DFT results

Calculations on AlSSeTl [No. 160] with vdW-DF-C09 yield a calculated energy gap between occupied and unoccupied states of 0.000 eV.
Calculations on the BrCl₂CsCu(100) surface [No. 63] (14.5 Å film) with DFT-PBEsol yield a surface energy per unit area of 0.15 J/m2.
With PBE+rVV10L, we obtain for the fcc Tc(001) surface (7.7 Å film) a D(E) averaged from about 0.2 eV below to about 0.2 eV above EF of 1.284 states/eV per atom.
With PET-MAD-S 1.6 (machine-learned potential), we obtain for ordered K₀.₂₅Rb₀.₇₅Bi₂ [No. 115] (remark: doubtful) a KBi₂–RbBi₂ mixing energy (Fd3̄m endmembers as reference) of -0.451 meV/atom.
Calculations on a (111) slab of NiSi₂ (about 9 Å thick, with Cu for the outermost Si) with DFT-PBEsol yield a work function of 4.32 eV.
Calculations on a (001) slab of Fe₂Ni₃ (about 13 Å thick ({110} on the underlying cubic axes), with Pt for the outermost Ni) with DFT-PBEsol yield a D(E) averaged from about 0.2 eV below to about 0.2 eV above EF of 0.951 states/eV per atom, a spin polarisation near the Fermi level of -61.94 % and a maximum local spin moment of 2.845 μB.
With DFT (LDA), we obtain for the FeRu₃(0001) surface [No. 194] (6.2 Å film) (remark: doubtful) a work function of 5.34 eV.
Calculations on ordered Sn₀.₇₅Si₀.₂₅C [No. 215] with DFT-r2SCAN yield a maximum phonon frequency at Γ (simulation cell) of 699.4 cm⁻¹, a Poisson's ratio (Hill) of 0.219, an empirical Vickers hardness estimate of 16.43 GPa, a polycrystalline longitudinal sound velocity of 6.970 km/s, a polycrystalline transverse sound velocity of 4.183 km/s and a Debye characteristic temperature from elastic data of 565.9 K.
Calculations on a sheet of PdPtSTe [R3m] (3 layers) with rev-vdW-DF2 yield a D(E) averaged from about 0.2 eV below to about 0.2 eV above EF of 0.575 states/eV per atom.
With DFT-PBE, we obtain for the AlCrMo(110) surface [No. 107] (10.8 Å film) (remark: doubtful: it includes the strain energy of another functional's geometry) a surface energy per unit area of 2.18 J/m2.
With DFT (LDA), we obtain for an ultrathin sheet of P₂Pd₃S₈ [No. 164] (1 layer) an electron affinity χ of 4.43 eV.
With DFT-PBE, we obtain for the ordered Cd₀.₅Hg₀.₅Se(112̄0) surface [No. 156] (6.6 Å film) an average nearest-neighbor distance ⟨dNN⟩ of 2.638 Å, an extent of the slab's atomic coordinates along the surface normal of 4.748 Å and a minimum atomic pair distance r_min of 2.602 Å.
Experiment gives ZnSnSb2 (sphalerite, F-43m) a density of 5.67 g/cm³. Calculations on ZnSnSb2 [Fdd2] with DFT-r2SCAN yield an a of 8.930 Å, a lattice parameter b of 8.939 Å, a lattice parameter c of 12.66 Å, a mass per unit volume of 5.623 g/cm3, an average nearest-neighbor distance ⟨dNN⟩ of 2.693 Å and a mean Sb–neighbor distance (4 nearest neighbors) of 2.740 Å.
Calculations on a (110) film of Na3Bi (about 13 Å thick, with Au for the outermost Na) with DFT (LDA) yield a work function of 3.79 eV.
With rSCAN, we obtain for the Pt₂Si₃(0001) surface [No. 194] (6.0 Å film) a work function of 4.33 eV.
With RPBE, we obtain for D022 Al₃Ta [No. 139] a D(E) averaged from about 0.2 eV below to about 0.2 eV above EF of 0.167 states/eV per atom and an average band velocity magnitude at EF of 3.490 10⁵ m/s.
Calculations on La4ScAlLu2O12 [Cm] with SCAN (remark: doubtful: it includes the strain energy of another functional's geometry) yield a La₂ScLuO₆–La₂AlLuO₆ mixing energy (Pm endmembers as reference) of 15.82 meV/atom.
Calculations on In9Al2GaSe12 [P31m] with rev-vdW-DF2 (remark: doubtful: it includes the strain energy of another functional's geometry) yield an enthalpy of formation of -0.51 eV per atom.
With MACE-MPA-0 (machine-learned potential), we obtain for a neutral Cu-on-As antisite defect in AsCuSiZr [No. 129] (32-atom cell, from the pure elements) a defect formation enthalpy ΔHf of 1.53 eV.
With DFT-PBE, we obtain for Sc substituting for Sn in SnOS [P213] (1 in 8) (remark: doubtful: it includes the strain energy of another functional's geometry) a substitution energy of -4.08 eV.
With DFT (LDA), we obtain for the AlAuTe₂(112̄0) surface [No. 156] (8.8 Å film) (remark: doubtful: it includes the strain energy of another functional's geometry) a surface energy per unit area of 0.05 J/m2.
With PBE0, we obtain for CGe₂Si₅ [No. 82] a calculated maximum gap around the Fermi energy of 1.591 eV and a calculated energy gap between occupied and unoccupied states of 1.591 eV.
Calculations on the CdMnSeTe(112̄0) surface [No. 160] (4.4 Å film) with PET-OMat-S (machine-learned potential) (remark: not the ground state) yield a surface energy per unit area of 0.21 J/m2.
With DFT-PBE, we obtain for the (001) surface of GeO2 [Pa-3] (4.8 Å film) an electron affinity χ of 6.30 eV.
Calculations on CSn [No. 225] with DFT-PBE yield an a of 4.790 Å.
With DFT-PBEsol, we obtain for AlGaIn₂O₆ [No. 8] an average volume per atom of 11.6 Å3/atom.
Experimentally, bulk PbS (rocksalt, Fm-3m) has a smallest direct gap of 0.41 eV (300 K). With HSEsol, we obtain for the (001) facet of galena (PbS) (14.7 Å film) a calculated minimum direct band gap of 1.161 eV.
With PET-MAD-S 1.6 (machine-learned potential), we obtain for Ga2Al2SbAs3 [R3m] a maximum phonon frequency at Γ (simulation cell) of 373.9 cm⁻¹.
With BLYP, we obtain for the rhombohedral GeTe(112̄0) surface (10.4 Å film) an ionization potential of 4.48 eV.
With DFT-r2SCAN, we obtain for a neutral Al vacancy (site 3 of 4) in Al₂InN₃ [No. 156] (48-atom cell) (remark: doubtful: the moment doesn't fit the electron count, so bands are partly filled on this k-mesh) a net spin magnetization integrated over the cell of 2.751 μB and a maximum local spin moment of 0.484 μB.
Calculations on a (010) slab of BLaO₃ (about 8 Å thick) with DFT-PBEsol yield an ionization potential of 6.33 eV.
Calculations on Ge3SiO8 [Cmmm] with DFT-PBE yield an a of 6.239 Å, a lattice parameter b of 6.264 Å and a lattice parameter c of 5.708 Å.